Computed values

| Formula | Case | Method | Remark | Product r(Si–Si), min of 2 new bonds [angstrom] | Maximum length of the two newly formed Si-Si bonds in the product state [angstrom] |
|---|---|---|---|---|---|
| clean stepped Si(001)-2×1 with rebonded SB steps | reaction SiHCl(g) → SiHCl* (addition to dangling bonds; the Si atom bridges the two sites) at the two atoms of the upper terrace's last dimer (bare Si and bare Si), 4.73 nm² cell | r2SCAN+rVV10 | the steps were kept buckled, though a level form with spins is lower in some methods | 2.32 | 2.33 |